Calculated properties

[vdW-DF3-opt1] KRh2P2 (I4/mmm), (101) surface, 3.7 Å film: N(E) within ~0.2 eV of EF = 0.927 states/eV per atom